{"compound": "CeRu₄P₁₂", "space_group": "Im-3, cubic", "system": "at 6 GPa", "method": "LDA", "a [Å]": 7.890, "ρ [g/cm^3]": 6.194, "avg. NN distance rNN [Å]": 2.326, "minimum first-shell distance around Ru [Å]": 2.297, "distance from Ru to its farthest first-shell neighbor [Å]": 2.297, "volume change [%]": -2.948, "lab value": "CeRu4P12 (filled skutterudite, Im-3) at ambient pressure: a = 8.038 Å"}
{"compound": "DyFe₆Si₆", "space_group": "P6/mmm, hexagonal", "method": "GGA-PBE", "a [Å]": 4.929, "length of lattice vector c [Å]": 7.823}